DFT results

AlN (P63mc), wurtzite structure, in tension along [2-1-13], other stresses relaxed
functional: DFT-r2SCAN
tensile stress (true) at 26.2% extension: 46.7 GPa

titanium trialuminide (I4/mmm), substitutional iridium impurity at the titanium site, rich conditions defined by equilibrium with the elemental solids or by vacancy formation energies falling to zero, other intermetallic or compound phases disregarded
functional: PBEsol on r2SCAN geometries
remark: not checked against measurements
E_sol(Ir), Ti-rich, μ_Ir = E_bulk(Ir): 0.22 eV
E_sol(Ir), Al-rich, μ_Ir = E_bulk(Ir): -1.40 eV